DFT results

At the ωB97M-V//ωB97X-D3(BJ) level, the gas-phase dissociative ionization e⁻ + MoMe(CO)3 → Mo(CO)3 + CH3⁺ + 2 e⁻ (remark: not checked against measurements) shows a thermodynamic energy threshold E_thr at 0 K of 11.49 eV.

At the r2SCAN level, NiAl (CsCl prototype), Σ3 (112)[1-10] symmetric tilt grain boundary, W on Ni site (most stable site, one solute atom per 0.80 nm²) shows a nearest Al neighbour distance from the W solute of 2.51 angstrom, a nearest Ni neighbour distance from the W solute of 2.80 angstrom, a Bader charge of the W solute of -3.11 e, a local magnetic moment of the W solute from Hirshfeld analysis of 0.00 μB and a V_Voronoi of the W solute of 13.1 Å³.

According to rev-vdW-DF2, the band of the C-H stretch of CH3 bonded to Ru and Si (the highest in wavenumber of 3 such; 2 modes per cell) at the reacting site before the step Cl* + SiMe3* → SiMe3Cl (earlier: SiMe3Cl dissociates at its bond to Cl) on bare ruthenium (0001) substrate (1.0 nm² cell) (remark: not checked against measurements) has an IR band intensity per simulation cell (electric field along the surface normal) of 5.5 km/mol.

At the PBE0-D3(BJ)//ωB97X-D3(BJ) level, gaseous Ge(SiH3)⁻ (triplet, anion of: (silyl)germanium) (remark: the singlet is spin-contaminated, so the true gap is probably about twice this) shows a singlet–triplet electronic energy gap (ES − ET) of 0.24 eV.

According to r2SCAN with half a core hole, an O atom (neighbours Zn at 1.90 Å (which has 5 O), In at 2.01 Å (4 O), In at 2.03 Å (5 O)) in low-density a-InGaZnO4 (ρ = 4.75 g/cm³) (defect-free, quenched sample 2, 1 eV broadening, energy scale calibrated to ZnO's measured peak) (remark: such values missed their lab check; a learned potential made the glass) has an oxygen K-edge photoabsorption onset (defined by σ reaching 0.25 Mb) of 531.04 eV, an absorption-weighted mean photon energy ⟨E⟩ at the O K edge from 528 to 548 eV of 538.58 eV, an O K-edge XAS peak position (1st of 3 peaks) of 535.1 eV, an O K-edge photoabsorption peak location (no. 2 of 3) of 536.9 eV and an energy of the 3rd of 3 peaks in the O K-edge XAS spectrum of 539.3 eV.

According to r2SCAN, an ordered alloy formed by replacing 1 out of every 8 P atoms with C in InP (F-43m, #216) (neutral In8P7C cell of symmetry F-43m, in tension along [111], other stresses relaxed) (remark: on a k-mesh that may miss the band edges) has a theoretical energy gap Eg at 0% elongation (top of the filled states to bottom of the empty states, vanishing if the solute adds free electrons or holes) of 0.00 eV, a theoretical energy gap Eg at 1% elongation (top of the filled states to bottom of the empty states, vanishing if the solute adds free electrons or holes) of 0.00 eV, a theoretical energy gap Eg at 2.5% elongation (top of the filled states to bottom of the empty states, vanishing if the solute adds free electrons or holes) of 0.00 eV, a theoretical energy gap Eg at 5% elongation (top of the filled states to bottom of the empty states, vanishing if the solute adds free electrons or holes) of 0.00 eV, a theoretical energy gap Eg at 7.5% elongation (top of the filled states to bottom of the empty states, vanishing if the solute adds free electrons or holes) of 0.00 eV and a theoretical energy gap Eg at 10% elongation (top of the filled states to bottom of the empty states, vanishing if the solute adds free electrons or holes) of 0.00 eV.

At the r2SCAN+rVV10 level, one Mo atom on free-standing monolayer 1H-MoS2 with Nb in place of one Mo (where it lands, in a periodic sheet of 81 atoms) shows a top filled electronic level, measured from the vacuum level on the side where the atom sits of -5.11 eV and a LUMO energy referenced to vacuum at the atom-bearing face of -4.01 eV.

According to ωB97M-V//ωB97X-D3(BJ), gaseous SbH2(NMe2) (name: (dimethylamido)dihydridoantimony) (remark: not checked against measurements) has an ionization energy without geometry relaxation of 8.29 eV and an adiabatic ionization energy of 7.59 eV.

At the r2SCAN+rVV10 level, the reaction Si-C + NH3 → Si-NH2 + H-C of one molecule with one Si-C bond in amorphous SiBCN with 8% H (modelled as Si28B24N54C8H10) (at one 1.81 Å bond picked as typical, with the attacked Si bonded to 2 N and 2 C, and the leaving C to 2 B and 2 Si at angles of 81°, 104° and 132° to the bond, before the molecule comes) (remark: the glass is a bond-switching model) shows a Bader charge on Si at the site of attack of 2.94 e and a net atomic charge of the leaving C from Bader analysis of -2.72 e.

At the ωB97M-V/C-PCM//B3LYP-D4 level, the scission of the Si-N bond of Si(OH)3-NHSi(OH)3 (a Si3N4 model cluster) by OH⁻ in aqueous solution (3 further explicit waters, etchant at 1 mol/L, associative path) (remark: this method missed its lab check; the change with temperature is unreliable; ωB97M-V's Si-N barriers are far below those from measured etch rates) shows a common logarithm of the transition-state theory (TST) rate per bond per second in 1 molar etchant at 80 °C of 5.6.

At the PBE0-D3(BJ)//ωB97X-D3(BJ) level, the gas-phase dissociative ionization e⁻ + HfCl2(OMe)2 → HfCl(OMe)2 + Cl⁺ + 2 e⁻ (remark: not checked against measurements) shows a thermodynamic energy threshold E_thr at 0 K of 18.25 eV.

According to RPBE//r2SCAN+rVV10, the etch step *Hf + *OH + HF(g) + NH3(g) → *Hf-F + H2O(g) + NH3(g) (HF turning OH into H2O, with NH3 as the proton's relay) on hydroxylated monoclinic HfO2(-111), with 2.3 terminal OH, 2.3 bridging OH and 2.3 H2O per nm² (1.31 nm² cell) (remark: not checked against measurements; a higher saddle may lie on the way; the saddle covers only a later part of the step) has an activation barrier from the start of the path of 0.03 eV and an ETS − E_separated reactants of -1.04 eV.

At the DD-PBE0 on HSE06 geometries level, Ti on Si's site next to a vacancy of N in β-Si3N4 (P63/m) (charge -3, spin 1, on the N site with 3 Si at a mean 1.74 Å, about Cs symmetry, nucleus: Si with 4 N at 1.67 to 1.74 Å, 4.96 Å from the atom with the most spin, mean of 2 alike) (remark: the ground state is unsure; the isotropic part lacks core polarization) shows an isotropic ²⁹Si hyperfine parameter A_iso of -7.62 MHz and an anisotropic part b of the silicon-29 hyperfine interaction (where A∥ = a + 2b) of -0.51 MHz.

At the optB88-vdW//r2SCAN+rVV10 level, the reaction O-H* + AlEt3 → O-AlEt2* + C2H6 (AlEt3 = triethylaluminium) on methylated a-SiO2 (SiOCH model) with 2.8 Si-CH3 and 1.4 OH per nm² (1.45 nm² cell) (remark: r2SCAN+rVV10 missed its lab check on barriers; one patch of a glass that a learned potential made; the slab may have a lower form) shows an activation energy from the adsorbed state of 0.29 eV and an energy of the transition state with respect to the separated reactants of -0.91 eV.

At the r2SCAN+rVV10 level, the ligand transfer F* + TiCl4 → Cl* + TiFCl3, which hands Cl to the added Al atom (originally bonded to 5 F) on α-AlF3(01-12) with a single AlF3 ad-unit (1.92 nm² cell) shows a qTS(Al) of the reacting atom (Bader) of 2.62 e, a qTS(F) of the reacting atom (Bader) of -0.71 e, a qTS(Ti) of the reacting atom (Bader) of 2.12 e and a qTS(Cl) of the reacting atom (Bader) of -0.77 e.

At the RPBE-D3//r2SCAN+rVV10 level, CF2 on the hydroxylated (0001) face of alpha-phase Al2O3 bearing 15.3 bridging OH nm⁻² (coverage 0.73 per nm², intact) (remark: not checked against measurements) shows an adsorption energy, defined as E(adsorbate/surface) − E(surface) − E(free adsorbate) of -0.41 eV.